1. a-InGaZnO4, O atom (neighbours Ga at 2.02 Å (which has 5 O), In at 2.08 Å (5 O), In at 2.10 Å (5 O), Zn at 2.40 Å (5 O); 2.55 Å from the defect) at an O vacancy with one H 2.2 Å away (charge -1; as H on metal; the missing O was bonded to 1 In, 1 Ga and 1 Zn; the metals nearest to the vacant site are In at 1.6 Å, Ga at 1.7 Å, Zn at 2.5 Å, Zn at 2.7 Å and Ga at 3.7 Å): DFT (r2SCAN) (remark: such values missed their lab check; a learned potential made the glass; metals trap two of the electrons, and in HSE06 such forms are almost never as stable as charge +1) ¹⁷O QCC (C_Q) 4.03 MHz, η_Q 0.08
2. NO on PF3-precovered Ir(111) (2.9 PF3/nm²), lateral cell area: 1.03 nm²: rev-vdW-DF2 (remark: this method missed its lab check on clean surfaces) chemisorption or physisorption energy (negative if bound) -2.21 eV, E_ads − E_ads(clean surface), positive if weaker 0.03 eV
3. amorphous ternary oxide containing indium and gallium in a mole ratio of 2 to 1, In atom (bonded to 6 O; 2.58 Å from the defect) at an O vacancy (charge +2; the missing O was bonded to 3 In and 1 Ga; nearest metals Ga at 1.8 Å, In at 2.1 Å, In at 2.1 Å, In at 2.6 Å and Ga at 3.8 Å): HSE06 on r²SCAN geometries (remark: such values missed their lab check, which had only other elements; a learned potential made the glass; includes a lasting rearrangement of the glass) ¹¹⁵In NMR quadrupolar coupling parameter C_Q -78 MHz
4. bare (100)-oriented ZrN surface, ordered monolayer of the carboxylic acid C13H26O2 (R-COOH → RCOO* + ½ H2, R = dodecyl), molecules packed at 4.77 per nm², 1 to a cell: optB88-vdW on rev-vdW-DF2 geometries (remark: not checked against measurements) energy of reaction per attached molecule starting from the unfunctionalised substrate and the gas (negative if downhill) -4.43 eV
5. N_O defect near the interface of SiO2 with the polar faces of Al0.25Ga0.75N, 5.5 Å from the N-face Al0.25Ga0.75N (000-1) interface (interface 2) into the amorphous SiO2, bonded to 2 Si: HISS (remark: one site in one model; its depth differs with its charge; the same calculation in HSE06 missed its lab check) defect effective U parameter centered on charge state 0 0.59 eV
6. bare monoclinic HfO2(-111), intact adsorbed MgCp2, coverage 0.76 per nm²: r²SCAN on r²SCAN+rVV10 geometries (remark: partly dissociated, with a bond stretched by over 18%) adsorbate-induced vacuum level shift relative to the adsorbate-free surface -0.22 eV
7. gas-phase ion-pair formation e⁻ + CoEt(CO)4 → Co(CO)4⁻ + C2H5⁺ + e⁻: PBE0-D3(BJ)//ωB97X-D3(BJ) (remark: not checked against measurements; the double hybrid and the other functionals disagree) thermochemical onset at 0 K 7.03 eV
8. Ni3Sn4 (C2/m, #12), Ni3Sn4 prototype, axes b < c < a, β = 105°, pulled along [100] with the remaining stresses relaxed to zero: DFT (r2SCAN) volume strain ε_V in tension at ε = 1% 0.5 %, volume strain ε_V in tension at ε = 2.5% 1.2 %, volume strain ε_V in tension at ε = 5% 2.5 %, volume strain ε_V in tension at ε = 7.5% 3.9 %, volume strain ε_V in tension at ε = 10% 5.3 %, volume strain ε_V in tension at ε = 12.5% 6.5 %
9. dimerized Ge(100)-(2×1) with one terminal Ge-H bond per dimer atom, etch step (*Ge)2(*GeH)Ge• + PF5(g) → (*Ge)2(*GeH)GeF + PF4(g) (the dangling bond taking F from PF5), 1.28 nm² slab model: rev-vdW-DF2//r²SCAN+rVV10 (remark: not checked against measurements; a state is metallic, and so sensitive to the k-mesh) energy change on adsorption of the intact reactant (negative if bound) -0.77 eV
10. transition state for inward diffusion of F at NiSi(010) with mixed Ni/Si termination, axes b < a < c, the most weakly bound atom of an adsorbed layer of 5.2 F atoms/nm² (3 per cell), with the others left on the surface, between its most stable site up to 2.15 Å deep and that 2.15 to 4.3 Å deep: rev-vdW-DF2 (remark: a whole plane shifted sideways, so it may depend on the slab's size) F height above the topmost atoms of the clean surface -2.20 angstrom, distance between F and the closest Si atom 1.68 angstrom, distance between F and the closest Ni atom 2.09 angstrom, d(F–F) to the nearest other atom of the adlayer 4.32 angstrom, F Bader charge -0.92 e
11. amorphous ternary oxide containing gallium and zinc in a mole ratio of 2 to 1, Ga atom (bonded to 4 O; 3.11 Å from the defect) at interstitial H (charge +1; as a hydroxyl; nearest metals Zn at 2.3 Å, Ga at 2.4 Å, Zn at 2.8 Å, Ga at 3.0 Å and Ga at 3.1 Å): HSE06 on r²SCAN geometries (remark: such values missed their lab check; a learned potential made the glass; the sign means little, as η is near 1) quadrupole interaction constant C_Q of the ⁷¹Ga nucleus 15.9 MHz
12. Ti(CH3)Cl3(ads) → Ti(CH3)Cl2(ads) + Cl(ads) on TiN(100) with mixed N/Ti termination: r²SCAN+rVV10//rev-vdW-DF2 (remark: this method puts whole depositions too far uphill) ΔE_rxn (species adsorbed separately) 0.93 eV
13. gas-phase reaction Cu(iPr-amd) + O → Cu(CH3CH(CH3)NC(CH3)NC(CH3)CH3) + OH, iPr-amd: N,N'-diisopropylacetamidinate: ωB97X-D3(BJ) activation entropy ΔS‡ at 298 K and 1 bar (triplet pathway, relative to isolated reactants) -135.8 J/(mol K), ΔZPE‡ relative to separated reactants (triplet path) -8.5 kJ mol⁻¹
14. amorphous 3:1:1 indium-gallium-zinc oxide, O atom (bonded to 2 In and 1 Zn; 3.52 Å from the defect) at an O vacancy with one H 3.9 Å away (charge -1; as H on metal; the missing O was bonded to 2 In and 1 Zn; the metals nearest to the vacant site are Ga at 1.1 Å, Zn at 1.8 Å, Zn at 2.0 Å, In at 3.3 Å and Zn at 3.4 Å): DFT (r2SCAN) (remark: not checked against measurements; a learned potential made the glass; it may ionize in a larger cell; metals trap two of the electrons, and in HSE06 such forms are almost never as stable as charge +1; without the cell's charged background, about 0.2 eV higher per unit of positive charge; with the core hole its sign may differ) initial-state O 1s core-level binding energy shift relative to the O average in the defect-free film -0.35 eV, initial-state O 1s core-level binding energy shift relative to the same atom in the defect-free structure 0.07 eV
15. amorphous In-Ga-Zn oxide (In:Ga:Zn = 4:1:1), O atom (bonded to 2 In, 1 Ga and 1 Zn at 1.84 to 2.30 Å), defect-free, quenched sample 6: LAK on r²SCAN geometries (remark: such values missed their lab check; a learned potential made the glass) ¹⁷O QCC (C_Q) -2.66 MHz
16. loss of one H atom from adsorbed HCHO to the Rh(111) surface, leaving HCO* and H*, at a CH2CHCH2 precoverage of 3.0 per nm², lateral cell area: 1.01 nm²: rev-vdW-DF2 (remark: this method missed its lab check on clean surfaces' barriers) reaction barrier measured from the adsorbed reactant 0.09 eV, reverse reaction barrier with respect to separately adsorbed products 0.66 eV, ΔE_a,app (covered − clean), with gas-phase reference states -0.03 eV
17. the gas-phase protolysis AlCl2F + HCl → AlCl3 + HF: ωB97X-D3(BJ) entropy of reaction at 298 K and 1 bar -10.7 J/(mol K), vibrational zero-point term in Δ_rH 4.1 kJ mol⁻¹
18. Ge4Se3S (P-1, #2), N_Se, chemically ordered alloy, 2i site, 3 Ge neighbors, mean bond length 2.56 Å: r²SCAN+rVV10 Bader charge of the N atom in charge state -1 -1.55 e
19. B1 magnesia, N_O-Li_Mg, charge +3, spin 1/2, about Cs symmetry, nucleus: Mg with 5 O at 1.95 to 2.14 Å and 1 N at 2.34 Å, 2.34 Å from the atom with the most spin, mean of 2 alike: hybrid DFT (HSE06) (remark: the isotropic part lacks core polarization) principal value of A(²⁵Mg) with the lowest magnitude 1.40 MHz, ²⁵Mg A-tensor eigenvalue ranked second by absolute value 1.65 MHz, ²⁵Mg principal hyperfine coupling constant of largest magnitude 2.05 MHz
20. gas-phase reaction of CpNi(allyl) with SiCl4 to give CpNiCl and SiCl3CH2CHCH2: r²SCAN-D4//ωB97X-D3(BJ) (remark: not checked against measurements) enthalpy of reaction at 298 K 35.9 kJ mol⁻¹
21. HZO (HfZrO4) (Pc, #7), N_O-N_O, polar orthorhombic phase, Hf and Zr in alternate (001) planes, charge -1, spin 1/2, on the O site with 2 Hf and 1 Zr at a mean 2.11 Å and the O site with 2 Hf and 2 Zr at a mean 2.19 Å, about C1 symmetry, nucleus: O with 2 Zr at 2.02 to 2.22 Å and 1 Hf at 2.11 Å, 2.86 Å from the atom with the most spin: PBEsol on HSE06 geometries (remark: this charge is never the stable one; the sign means little, as η is near 1) eQV_zz/h at the ¹⁷O nucleus 1.45 MHz
22. carbon (C) (Fd-3m, #227), Os_C, charge +1, spin 1/2, about D2d symmetry, nucleus: Os with 12 C at 1.83 to 2.59 Å, part of the defect and with the most spin: DD-PBE0 on HSE06 geometries spin density integrated over the atom's Voronoi cell 0.707 electrons
23. wurtzite gallium(III) nitride (P6_3mc, #186), Va_Ga-Cd_Ga, total spin moment of 2 μB in the 0 charge state and 3 μB in the -1 charge state, with a metastable structure in the 0 charge state: DD-r²SCAN (remark: the same atoms are lower as another defect; may be a broken-symmetry spin state; the spin is unsure; the carrier's state changes on the way, so the curve is extrapolated; the carrier changes its orbital on the way; such barriers missed their lab check, and real ones can be far lower) E_b (Marcus), electron capture, q = 0 1.52 eV
24. missing O atom near the interface of a Si2N2O film on Si(001), layer: amorphous Si2N2O, distance from interface 1: 1.9 Å, bonded atoms: 2 Si: HISS (remark: one site in one model; shallow levels aren't counted) stable charge state throughout the Si band gap 0.00 e
25. reaction in water in which H2O2, acting with HF, oxidizes the Ge–Si bond of GeH3-SiH3 (a molecular model of SiGe), 3 additional explicit water molecules, 1 M preassociated etchant, stepwise oxidation: ωB97M-V/SMD//B3LYP-D4 (remark: this method missed its lab check; no saddle was found, so a constrained structure stands in for it) electronic energy of TS1 (Si–O bond formation) relative to the isolated reactants 63.6 kJ mol⁻¹
26. pristine molybdenum (110) substrate, C atom (in C10H9Ni; bonded to H and 2 C, and to 3 Mo of the surface) of reacted NiCp2 (split into C10H9Ni (on Mo) and H (on Mo)), surface coverage 0.89 nm⁻²: PBEsol ΔSCF on r²SCAN+rVV10 geometries (remark: its lab check passed, but had no case like this; other products may be lower) C 1s core-level binding energy (CLBE, Fermi-level reference, aligned to one measured peak) 284.64 eV
27. amorphous 1:2:1 indium-gallium-zinc oxide, metal with a share of the trapped electrons at an O vacancy holding one H (charge -1; with two electrons trapped on metals): LAK on r²SCAN geometries (remark: such values missed their lab check; a learned potential made the glass; some sites may ionize in a larger cell; some sites aren't minima in HSE06; some sites include a lasting rearrangement of the glass; most sites are probably less stable than at charge +1) absolute ⁷¹Ga C_Q (mean of 21 sites where that metal is Ga) 22.6 MHz, lowest gallium-71 quadrupolar coupling magnitude C_Q across 21 sites where the atom is gallium 6.9 MHz, max abs(C_Q) of ⁷¹Ga for 21 sites with Ga as that atom 34.4 MHz, 1σ site-to-site scatter of the unsigned ⁷¹Ga quadrupole coupling C_Q (e²qQ/h) for 21 sites where the atom in question is Ga 8.3 MHz
28. bond scission in AlH(CH3)2* to give AlH(CH3)* and CH3* on the IrAl(110) slab terminated by Al and Ir and precovered with iridium at 15.6 atoms/nm², lateral cell area: 1.02 nm²: harmonic transition-state theory on RPBE//rev-vdW-DF2 (remark: further bonds break past the saddle) log10 of the reactive uptake coefficient per gas-surface collision at T = 300 °C 0.0
29. amorphous 1:4:1 indium-gallium-zinc oxide, Ga atom (with a share of the trapped electrons; neighbours O at 1.97, 2.01 and 2.04 Å; nearest metal Zn at 2.90 Å; 1.65 Å from the defect) at an O vacancy with one H 3.1 Å away (charge -1; as H on metal; the missing O was bonded to 3 Ga; the metals nearest to the vacant site are Ga at 1.6 Å, Ga at 2.3 Å, Ga at 2.6 Å, Ga at 3.0 Å and Zn at 3.2 Å): DFT (r2SCAN) (remark: such values missed their lab check; a learned potential made the glass; it may ionize in a larger cell; metals trap two of the electrons, and in HSE06 such forms are almost never as stable as charge +1; includes a lasting rearrangement of the glass) quadrupole interaction constant C_Q of the ⁷¹Ga nucleus -21.6 MHz, η_Q 0.09
30. amorphous ternary oxide containing indium and zinc in a mole ratio of 5 to 1, O atom (bonded to 4 In; 3.48 Å from the defect) at interstitial H (charge -1; as H on metal; nearest metals In at 1.8 Å, In at 2.3 Å, In at 2.4 Å, In at 3.6 Å and In at 3.7 Å): LAK on r²SCAN geometries (remark: such values missed their lab check; a learned potential made the glass; usually not the lowest form at this charge; includes a lasting rearrangement of the glass) ¹⁷O QCC (C_Q) 1.79 MHz
31. the reaction Ru(C6H6)(chd)* → Ru(cyclo[CH2CHCHCHCHCH])(C6H6)* + H* on Al-terminated RuAl(100) precovered with 6.2 CH3 per nm², 1.61 nm² cell, chd: 1,3-cyclohexadiene: harmonic transition-state theory on RPBE//rev-vdW-DF2 (remark: any barrier to entering the layer is left out; may be too fast, as any rise to the separated fragments isn't counted) log10 γ (reaction probability per gas-phase collision with the surface, no blocking by the layer, 300 °C) -18.3
32. C substituting for Si at the coincidence interface of C54 TiSi2(001) with Ti-terminated TiN(111), solute density one per 1.38 nm², 7:19 coincidence cell, 4.2° rotation, TiN strained by -3.1% and -3.6%, cell setting with a shortest and c longest: DFT (r2SCAN) (remark: not checked against measurements; an idealized interface, with no sites tried inside the TiN; may not be fully relaxed; the host has moments that may be an artifact; the interface was relaxed in a higher electronic state; the solute relaxes over 1 Å off that site) segregation energy from its most stable form, off the lattice sites beside an empty Si site, in bulk TiSi2 (negative if bound) (most stable site) -2.31 eV